HSE06 predicts that RbSrIrH6 (space group No. 216) has a calculated smallest direct gap of 4.488 eV.
r2SCAN predicts that MnSi2 (space group P4/mmm) has a density of 4.805 g/cm³, a mean distance to the nearest neighbour of 2.363 Å, a lattice constant a of 2.739 Å, a lattice constant c of 5.119 Å and a mean distance from the Mn site to its 8 nearest neighbours of 2.379 Å. Experiment gives MnSi2 (tetragonal) a density of 5.24 g/cm³.
r²SCAN+SOC gives Sc2InGaN4 (space group No. 65) a calculated smallest direct gap of 1.081 eV.
PET-OMat-S (machine-learned potential) gives Cs3VO2S2 (space group No. 44) a volume of 35.9 Å³/atom.
MACE-MPA-0 (machine-learned potential) predicts that Y2LuAlS6 (space group R3) has a volume of 22.6 Å³/atom.
r²SCAN+D3(BJ)-ATM gives CsLuO2 (space group No. 194) a formation energy of -2.92 eV/atom.
rev-vdW-DF2 predicts that Mn2FeCo (space group No. 25) (P = 4 GPa) has a density of states within about 0.2 eV of the Fermi level of 1.141 states/eV per atom and a mean Fermi velocity of 2.792 10⁵ m/s.
PET-OMAD-S (machine-learned potential) predicts that Mg3Cu2Tl (space group P4/mmm) has an elastic constant C44 of 17.33 GPa, a Poisson's ratio (Hill average) of 0.332, a longitudinal speed of sound in a polycrystal of 3.549 km/s, a transverse speed of sound in a polycrystal of 1.781 km/s and an elastic Debye temperature of 227.3 K.
LAK predicts that HfCuAg (space group No. 107) (at the lattice parameters of HfAuAg) has a density of states within about 0.2 eV of the Fermi level of 0.582 states/eV per atom and a mean Fermi velocity of 2.541 10⁵ m/s.
PET-OMat-S (machine-learned potential) predicts that ZrTiNi2Ge4 (space group No. 99) (P = 10 GPa) has a volume of 14.4 Å³/atom.
r2SCAN predicts that MnAlF5 (space group Immm) has a largest spin moment on one atom of 4.363 μB. In experiments on MnAlF5 (phase not stated), the ordered moment is 4.05 μB (for Mn, 1.2 K).
HSEsol predicts that MnP-type NiGe (ε_[001] = +2%, uniaxial) has a density of states within about 0.2 eV of the Fermi level of 0.205 states/eV per atom, an energy relative to the unstrained cell of 1.880 meV/atom and a uniaxial stress, positive in tension of 2.781 GPa.
PET-OMat-S+D3(BJ) (machine-learned potential) gives trirutile MgBi2O6 (ε_[001] = +2%, uniaxial) a lowest optical phonon at the zone centre (negative if imaginary) of -69.00 cm⁻¹.
r²SCANh gives MgLuNO (space group P4/mmm) (on the lattice of MgScNO) a calculated band gap of 1.49 eV.
SG4 gives SrMgIn4Pd2 (space group No. 71) a volume of 22.6 Å³/atom.
PBEsol predicts that Li2BaGeO4 (space group I-42m) (remark: without LO-TO splitting) has a highest zone-center phonon of 696 cm-1.